Computed values

Formula	Space group	Case	Method	Remark	Result
K2MgTe2	Ibam	-	a fit to the RPA's screening (on r2SCAN's bands)	-	inverse range of the screening 1.08 Å⁻¹
indium germanide In₅Ge	Cmmm	-	r2SCAN, with independent particles	-	film's extinction coefficient k at 248 nm 2.53; film's refractive index n at 248 nm 0.30
Na₂MgGeTe₄	I4̄2m	-	r2SCAN	-	bulk modulus 22 GPa
InS	P63/mmc	-	derived from AMSET without the carriers' screening of phonons (r2SCAN's bands fitted to HSE06's, with spin-orbit coupling), and from the phonons' Boltzmann equation (r2SCAN+rVV10)	-	peak figure of merit with holes at 600 K for the lattice scaled from 300 K 0.080
TiGe₂O₆	P4₂/mnm	-	DD-r2SCANH with spin-orbit coupling	-	excess of the least direct gap over the band gap by DD-r2SCANH 0.00 eV
strontium aluminum oxide Sr₂Al₆O₁₁	Pnnm	-	r2SCAN	-	bulk modulus 123 GPa
intermetallic MnFeGa₂	P4/mmm	-	r2SCAN+rVV10	-	density 7.83 g/cm³; energy above competing phases -8 meV/atom; cohesive energy 3.82 eV/atom; states at Fermi level 0.43 per eV per atom
Y12Ni6Cd	Im-3	(100) surface	r2SCAN	-	work function 3.10 eV
mercury tungsten oxide Hg₂W₃O₈	P6₃mc	temperature: 300, mass of: Hg, mass: 24.3	Boltzmann equation in r2SCAN+U, with Hg's mass set to 24.3	-	mean lattice thermal conductivity at 300 K by the Boltzmann equation in r2SCAN+U, with one element's mass changed 5.11 W/(m K); lattice thermal conductivity in its best direction at 300 K by the Boltzmann equation in r2SCAN+U, with one element's mass changed 6.32 W/(m K); lattice thermal conductivity in its worst direction at 300 K by the Boltzmann equation in r2SCAN+U, with one element's mass changed 2.68 W/(m K); ratio of the best direction's lattice thermal conductivity to the worst's at 300 K by the Boltzmann equation in r2SCAN+U, with one element's mass changed 2.36; mean lattice thermal conductivity with one isotope of each element at 300 K by the Boltzmann equation in r2SCAN+U, with one element's mass changed 5.12 W/(m K); mean width of the phonons, as a share of their frequency, at 300 K by the Boltzmann equation in r2SCAN+U, with one element's mass changed 2.61 %
GeIrS	P2₁/c	-	r2SCAN	-	volume 16.6 Å³/atom
tin telluride Sn₂Te₅	C2/m	-	Boltzmann equation in the hybrid HSE06+D3	relaxed again to a c axis 7% shorter than its try's	mean width of the phonons, as a share of their frequency, at 300 K by the Boltzmann equation in HSE06 8.29 %
Pb2OSe	P21/m	-	Boltzmann equation in r2SCAN+rVV10	-	mean width of the phonons, as a share of their frequency, at 300 K by the Boltzmann equation in r2SCAN 3.60 %
Zr₂BBr₂	R3̄m	-	r2SCAN	-	resistivity at 300 K 32.9 μΩ cm
ordered Mg₀.₅Zn₀.₅GeAs₂	I4̄	-	HSE06	-	computed least direct gap 1.22 eV
ordered ZnSn₀.₅Ge₀.₅N₂ (210) surface	Pc	-	r2SCAN	may be polar	surface energy 1.70 J/m2
NaSn4Se5	I4/m	-	r2SCAN+rVV10	-	volume 25.8 Å³/atom
scandium hafnium nitride ScHfN	P3m1	-	r2SCAN	-	formation energy -1.36 eV/atom
magnesium orthotellurate	R3̄	-	r2SCAN	-	electronic permittivity 3.12; lowest optical vibration at Γ 152 cm⁻¹; highest vibration at Γ, with the longitudinal shift 802 cm⁻¹
intermetallic UMn (111) surface	Fd3̄m	-	r2SCAN	-	surface energy 2.33 J/m2
Ba3SnO5	I4/mcm	-	r2SCAN	-	volume 18.5 Å³/atom
barium copper oxide BaCu₂O₃	Cmmm	-	r2SCAN+U	-	formation energy -1.53 eV/atom
intermetallic In₄PbBi₃	I4/mcm	-	G0W0 from r2SCAN	-	narrowing of the bands at the Fermi level by G0W0 from r2SCAN 3 %; occupied bandwidth by G0W0 from r2SCAN 7.27 eV; quasiparticle weight Z at the Fermi level by G0W0 from r2SCAN 0.75
spinel ZnSc₂Se₄	-	-	r2SCAN+rVV10	-	lattice thermal conductivity along a at 300 K by the Boltzmann equation in r2SCAN 6.84 W/(m K); lattice thermal conductivity along b at 300 K by the Boltzmann equation in r2SCAN 6.84 W/(m K); lattice thermal conductivity along c at 300 K by the Boltzmann equation in r2SCAN 6.84 W/(m K); free path beyond which half of the heat is carried at 300 K by the Boltzmann equation in r2SCAN 99.7 nm; mean lattice thermal conductivity with one isotope of each element at 300 K by the Boltzmann equation in r2SCAN 6.97 W/(m K); share of the heat-carrying phonons' scattering that is by four-phonon collisions at 300 K by the Boltzmann equation in r2SCAN 7.5 %
bismuth manganese aluminum oxide BiMnAlO₅	Pbam	-	r2SCAN+U	-	density 6.92 g/cm³; energy above competing phases 15 meV/atom